Computed values

Within r2SCAN+D3(BJ), Sc3VO4Br4 in Fmm2, No. 42 is found to have a mean distance from V to its 4 nearest neighbours of 2.063 Å.
Within r2SCAN+D3(BJ), ScV3O4Br4 in Fmm2 is found to have a mean distance from V to its 4 nearest neighbours of 2.039 Å.
Within DFT-HSE06, Zn6TaV3O16 in Cm, No. 8 is found to have a mean distance from V to its 4 nearest neighbours of 1.711 Å and a mean distance from Ta to its 4 nearest neighbours of 1.854 Å.